When MoCuAl$_{2}$ (P4/mmm) (biaxial ε$_{∥}$ = -1.2%, (100) plane) is calculated with DFT (r2SCAN), the density of states within about 0.2 eV of the Fermi energy is 0.621 states/eV per atom, the Fermi velocity averaged over the Fermi surface is 3.429 10⁵ m/s, the ΔE vs. the undeformed cell is 2.337 meV/atom and the average in-plane normal stress (+ tensile, − compressive) is -2.454 GPa.